Crystal  Space group  System  Theory  Remark  Result
IGZO (InGaZnO4)  #10  W-Zn pair (W_In–Zn_Ga), with its cations ordered, on the In site with 6 O neighbours at a mean 2.19 Å, net spin 1 μB at charge +1 and 2 μB at charge 0, in a metastable form at charge +1  HISS  -  mass-weighted displacement ΔQ between the charge states (+1/0) 2.01 amu^½ Å; largest displacement of an atom between the charge states (+1/0) 0.14 Å
polar Pca2_1 Hf0.5Zr0.5O2(001) slab between the (110) faces of two tungsten electrodes shorted together  -  8 cation planes thick, ordered alloy, bcc W strained to fit the film, abrupt single-domain model, polarization counted from cubic fluorite, polarized from bottom to top, with one added O atom between cation planes 4 and 5 from the bottom, one per 79 Å², neutral cell, planes counted from the interface that the polarization points away from  r2SCAN+rVV10  not checked against measurements  defect-induced band shift relative to the Fermi level in cation plane 1 0.00 eV; defect-induced band shift relative to the Fermi level in cation plane 2 -0.01 eV; defect-induced band shift relative to the Fermi level in cation plane 3 -0.05 eV; defect-induced band shift relative to the Fermi level in cation plane 4 -0.09 eV; defect-induced band shift relative to the Fermi level in cation plane 5 -0.09 eV; defect-induced band shift relative to the Fermi level in cation plane 6 -0.02 eV
rhodium silicide (RhSi)  #62  Li interstitial defect (Li_i)  PBEsol on r2SCAN geometries  not checked against measurements  solution energy (against bulk Li) 1.02 eV
zinc telluride (ZnTe)  #216  APB on (112), after sliding sideways from the ideal structure, mean of two inequivalent boundaries  r²SCAN  not checked against measurements  fault energy 1329 mJ/m²